Calculated properties

gaseous SiH2(OH)2 (name: dihydroxysilane) was studied in G0W0@ωB97X-D3(BJ)//ωB97X-D3(BJ) (remark: not checked against measurements), where its binding energy of occupied level 9, counted from the highest, with levels of like energy grouped equals 31.8 eV.

gaseous BMe(NH2)2 (name: diamino(methyl)borane) was studied in G0W0@ωB97X-D3(BJ)//ωB97X-D3(BJ) (remark: not checked against measurements), where its binding energy of occupied level 9, counted from the highest, with levels of like energy grouped equals 22.3 eV, its binding energy of occupied level 10, counted from the highest, with levels of like energy grouped equals 26.5 eV and its binding energy of occupied level 11, counted from the highest, with levels of like energy grouped equals 27.3 eV.